dissociation of adsorbed Ir(CH₂CHCH₂)(CO)₃ into adsorbed Ir(CH₂CCH₂)(CO)₃ and H on O-precovered Ir(111) (7.4 O atoms per nm²), slab area 1.61 × 10⁻¹⁴ cm² per cell | r²SCAN+rVV10//rev-vdW-DF2 (remark: the same calculation in rev-vdW-DF2 missed its lab check on clean surfaces' barriers; the barrier may be far too high, as the path may not begin at the reactant's lowest pose) | energy of the transition state relative to the gas-phase reactant: -2.49 eV | energy of the transition state less that on the clean surface, both relative to the gas: 1.68 eV
reaction Mo((CH3)3CN)2(N(CH3)2)2* → Mo((CH3)3CN)2(N(CH3)2)* + N(CH3)2* on Mo(321) precovered with 1.8 (CH3)3CN per nm², slab area 1.67 × 10⁻¹⁴ cm² per cell | rev-vdW-DF2 (remark: this method missed its lab check on clean surfaces' barriers) | energy of the transition state relative to the gas-phase reactant: -3.24 eV | energy of the transition state less that on the clean surface, both relative to the gas: 1.18 eV
the reaction Ru(dmpd)2* → Ru(CH3C(CH)CHC(CH2)CH3)(dmpd)* + H* on Ru(10-15) precovered with 5.9 CO per nm², 1.69 nm² cell, dmpd: 2,4-dimethylpentadienyl | RPBE//rev-vdW-DF2 (remark: any barrier to entering the layer is left out) | energy of the transition state relative to the gas-phase reactant: 1.43 eV
HCOOH* → HCOO* + H* on EtCp-precovered Rh(211) (1.7 EtCp/nm²), slab area 1.78 × 10⁻¹⁴ cm² per cell | r²SCAN+rVV10//rev-vdW-DF2 (remark: the same calculation in rev-vdW-DF2 missed its lab check on clean surfaces' barriers; any barrier to entering the layer is left out; the slab's lower magnetic state isn't used) | energy of the transition state relative to the gas-phase reactant: -0.94 eV